Crystal; Case; Theory; Remark; Free energy rise between the two structures that determine the ωB97M-V barrier (25 °C) [kJ/mol]
the aqueous oxidation of the Si-Si bond of SiH(OH)2-SiH3 (a cluster model of silicon) by H2O2 with HCl; 3 further explicit waters, etchant at 1 mol/L, its parts already together, multistep oxidation; B3LYP-D4/C-PCM; this method missed its lab check; 72.1
the aqueous cleavage of the Si-O bond of Si(CH2OH)(OH)2-OSiH3 (a cluster model of a low-k film or a silane's monolayer) by HF with H3O⁺; 3 further explicit waters, etchant at 1 mol/L, its parts already together, associative path; B3LYP-D4/C-PCM; this method missed its lab check; 50.6
Si–N bond-breaking reaction of SiH(OH)2-NHSiH3 (a cluster representing silicon nitride) with HF and H3PO4 in water; associative route in 1 M pre-associated etchant with 3 extra explicit solvent waters; B3LYP-D4/C-PCM; "this method missed its lab check; ωB97M-V's Si-N barriers are far below those from measured etch rates"; 37.4
the aqueous cleavage of the Si-O bond of Si(CH3)2(OH)-OSiH3 (a cluster model of a low-k organosilicate) by H3PO4 with H3O⁺; 3 further explicit waters, etchant at 1 mol/L, its parts already together, direct path with no adduct; B3LYP-D4/C-PCM; this method missed its lab check; 88.1
breaking of the silicon–germanium bond of Si(OH)3-GeH3, a cluster mimicking SiGe, by the F⁻ anion with the NH4⁺ cation in water; associative route in 1 M pre-associated etchant with 3 extra explicit solvent waters; B3LYP-D4/C-PCM; "this method missed its lab check; ωB97M-V's barriers for Ge and SiGe are far above those from measured etch rates"; 55.6
Zr–O bond cleavage in Zr(OH)3-OZr(OH)3 (a cluster model of ZrO2) by OH⁻ in aqueous solution; 6 additional explicit water molecules, 1 M etchant, hydrolysis; B3LYP-D4/C-PCM; "this method missed its lab check; the metal has fewer neighbors than in many solids, so may react far more easily than its film; the metal may hold too few waters; ωB97M-V's barriers on metals are below measured ones; forms with a further bridge, which can be much lower, were left out"; 40.6
the aqueous cleavage of the Si-N bond of Si(OH)F2-NHSiH3 (a cluster model of silicon nitride) by HF with HCl; 3 further explicit waters, etchant at 1 mol/L, its parts already together, associative path; B3LYP-D4/C-PCM; "this method missed its lab check; ωB97M-V's Si-N barriers are far below those from measured etch rates"; 46.1
Si(SiH3)2(OH)-H + OH⁻ + N(CH3)4⁺ (aq), Si-H bond cleavage (Si cluster); associative route in 1 M pre-associated etchant with 3 extra explicit solvent waters; B3LYP-D4/C-PCM; "this method missed its lab check; rough, as its top isn't a saddle"; 71.6
neutral Hf–O bond hydrolysis in Hf(OH)3–OHf(OH)3 (HfO2 cluster model) in water; hydrolysis, 1 extra explicit water, pure water; B3LYP-D4/C-PCM; "this method missed its lab check; the metal has fewer neighbors than in many solids, so may react far more easily than its film; the metal may hold too few waters; ωB97M-V's barriers on metals are below measured ones; forms with a further bridge, which can be much lower, were left out"; 43.7
the aqueous cleavage of the Al-N bond of AlCl2(H2O)-NHAl(OH)2(H2O) (a cluster model of AlN) by OH⁻; 3 further explicit waters, etchant at 1 mol/L, hydrolysis; B3LYP-D4/C-PCM; "this method missed its lab check; the metal has fewer neighbors than in many solids, so may react far more easily than its film; the metal may hold too few waters; ωB97M-V's barriers on metals are below measured ones; forms with a further bridge, which can be much lower, were left out"; 37.1
water-induced Si–Si bond scission in the SiF3-SiH(SiH3)2 cluster model of silicon in aqueous solution; extra explicit H2O: 3, medium: pure water, mechanism: associative; B3LYP-D4/C-PCM; this method missed its lab check; 98.3
cleavage of the Si–Ge bond by aqueous F⁻ in the Si(GeH3)(OH)2-GeH3 cluster model of SiGe; with 2 extra explicit water molecules and 1 M etchant, via an associative route; B3LYP-D4/C-PCM; "this method missed its lab check; ωB97M-V's barriers for Ge and SiGe are far above those from measured etch rates"; 37.2
Ti–O bond cleavage in Ti(OH)3-OTi(OH)3 (a cluster model of TiO2) by HF2⁻ in aqueous solution; 1 extra explicit water, etchant concentration 1 mol dm⁻³, route on which the metal binds the new group first; B3LYP-D4/C-PCM; "this method missed its lab check; the metal has fewer neighbors than in many solids, so may react far more easily than its film; the metal may hold too few waters; with so few waters the barrier may be far off; ωB97M-V's barriers on metals are below measured ones; forms with a further bridge, which can be much lower, were left out"; 54.5
Hf–N bond scission in HfF3-NH2 (oxidized Hf nitride surface cluster) by aqueous H2O2 with retention of the O–O bond; with 3 extra explicit water molecules and 1 M etchant, route where the new group first attaches to the metal; B3LYP-D4/C-PCM; "this method missed its lab check; the metal has fewer neighbors than in many solids, so may react far more easily than its film; the metal may hold too few waters; ωB97M-V's barriers on metals are below measured ones"; 56.9
neutral Si–N bond hydrolysis in SiF3–N(CH3)SiH3 (SiCN cluster model) in water; extra explicit H2O: 3, medium: pure water, mechanism: associative; B3LYP-D4/C-PCM; "this method missed its lab check; ωB97M-V's Si-N barriers are far below those from measured etch rates"; 43.9
hydrolytic cleavage of the silicon–nitrogen bond of the SiCN model compound Si(OH)3-N(CH3)SiH3 by H3O⁺ in aqueous acid; with 3 extra explicit water molecules and 1 M etchant, via an associative route; B3LYP-D4/C-PCM; "this method missed its lab check; ωB97M-V's Si-N barriers are far below those from measured etch rates"; 38.7
the aqueous cleavage of the Zn-Te bond of Zn(OH)(H2O)2-TeH (a cluster model of ZnTe) by H3PO4; 3 further explicit waters, etchant at 1 mol/L, a path on which the metal first binds the new group; B3LYP-D4/C-PCM; "this method missed its lab check; the metal has fewer neighbors than in many solids, so may react far more easily than its film; the metal may hold too few waters; ωB97M-V's barriers on metals are below measured ones"; 56.9
Si–O bond cleavage in Si(OH)2F-OSiH3 (a cluster model of SiO2) by HF2⁻ in aqueous solution; with 6 extra explicit water molecules and 1 M etchant, via an associative route; B3LYP-D4/C-PCM; this method missed its lab check; 31.2
Si–H bond of SiH(GeH3)2–H, a SiGe cluster model, cleaved by F⁻ with NH4⁺ in water; associative route in 1 M pre-associated etchant with 3 extra explicit solvent waters; B3LYP-D4/C-PCM; this method missed its lab check; 112.7
acid hydrolysis of the Si–H bond in SiH3-H by aqueous H3O⁺; microsolvated by 3 additional H2O, c(etchant) = 1 mol/L, direct path without an adduct; B3LYP-D4/C-PCM; "this method missed its lab check; probably too high, as the hydronium must stay beside the bond"; 140.1
aqueous cleavage of the Ge-Ge bond of Ge(OH)2-Ge on an edge of a ten-atom cage cut from germanium and capped with H, as on a (100) face (a cluster model of germanium) by water; +3 explicit H2O, pure H2O, direct, no adduct; B3LYP-D4/C-PCM; "this method missed its lab check; rough, as its top isn't a saddle; ωB97M-V's barriers for Ge and SiGe are far above those from measured etch rates"; 139.1
the aqueous oxidation of the Si-Si bond of SiH(OSiH3)(SiH3)-SiH3 (a cluster model of silicon's native oxide) by H2SO5; 3 further explicit waters, etchant at 1 mol/L, its parts already together, multistep oxidation; B3LYP-D4/C-PCM; this method missed its lab check; 97.6